Calculated properties

- Zr6FeSn2 (space group #189), neutral Sn interstitial (Sn_{i}), cell size N_atoms = 27: r2SCAN maximum host-atom displacement Δr_max 2.588 angstrom
- ULa2O6(11-20) surface (space group #164), 7.8 Å thick film: HISS+SOC calculated minimum vertical band gap 3.729 eV
- Ba2Zr3O8 (space group #12), neutral Ba monovacancy (V_{Ba}), 26-site supercell, all Δμ = 0 relative to the elemental phases: HSE06 (remark: doubtful: it includes the strain energy of another functional's geometry) energy of formation 9.9 eV
- CaSnF6(001) surface (space group #225), 4.2 Å thick film: PBEsol specific surface energy 0.3 J/m2
- YbRh2 (space group #227), Ir-on-Rh substitution (Ir_{Rh}), 1 out of 16: SCAN+rVV10 (remark: doubtful; 4f moments left out) net spin magnetisation per cell 2.283 μB
- CsGaS3 (space group #14), neutral Ga interstitial (Ga_{i}), cell size N_atoms = 40: GW (G0W0 from r²SCAN) calculated gap between the highest occupied and lowest unoccupied levels 1.859 eV
- LaIrAs2, (11-20)-cut slab, slab thickness of about 10 Å, indexed in the ordered cell, La atoms nearest the surface replaced with Y: PBEsol average nearest-neighbor distance 2.578 angstrom, separation of the outermost nuclei along the surface normal 8.407 angstrom, distance from a substituent to the closest unsubstituted atom of the slab 2.817 angstrom
- LiMoOsAl (space group #216), neutral Al-on-Li antisite defect (Al_{Li}), cell size N_atoms = 32: revTPSS density of states N(E) averaged over approximately EF ± 0.4 eV 0.306 states/eV per atom
- Ir3Pt(100) surface (space group #139), 7.7 Å thick film: LDA (remark: doubtful: it includes the strain energy of another functional's geometry) specific surface energy 3.2 J/m2
- polonium(11-20) surface (space group #166), 11.9 Å thick film: r2SCAN (remark: doubtful) work function 4.5 eV
- TiVSn(001) surface (space group #139), 14.3 Å thick film: r2SCAN average nearest-neighbor distance 2.726 angstrom, slab thickness between the outermost nuclei 11.44 angstrom, minimum interatomic distance 2.720 angstrom
- Sr3BiS4 (space group I4/mmm), (100) surface, 15.0 Å film: r2SCAN density of states N(E) averaged over approximately EF ± 0.2 eV 0.109 states/eV per atom